First-principles data

Calculations on CdSe (P63mc) (wurtzite structure, in tension along [0001], other stresses relaxed) with DFT (r2SCAN) yield an interatomic distance of the most elongated Cd-Se neighbor pair at 20% strain in tension of 3.222 Å.